Computed values

Cd3ZnO4 (C2/m), (010) surface, 4.9 Å film by r2SCAN -> work function 4.80 eV
gallium monoselenide, neutral Ga on the Se site in a sheet, 36-site supercell by PBEsol+D3(BJ) (remark: doubtful) -> work function 4.84 eV
LaScTe (P4/nmm), (100) surface, 6.7 Å film by PBE -> surface energy 0.82 J/m²
WMo3Te3S2Se3 (Pm) by LDA -> hole mass (harmonic mean over directions) 1.243 m_e